Calculated properties

Zr3AlB4 in Pmmm by r2SCAN meta-GGA → plasma frequency 3.53 eV, root-mean-square Fermi velocity 4.78 ×10⁵ m/s, ρλ 20.0 ×10⁻¹⁶ Ω m², lowest Drude plasma frequency 3.01 eV, largest principal plasma frequency 3.88 eV, resistivity scaling figure of merit ρλ for the best axis 16.3 ×10⁻¹⁶ Ω m²
Y2Pd3PtIn2 in P3m1 by r2SCAN meta-GGA → reflectivity for light of wavelength 450 nm 38 %, reflectivity for light of wavelength 550 nm 41 %, reflectivity for light of wavelength 633 nm 56 %, reflectivity for light of wavelength 650 nm 59 %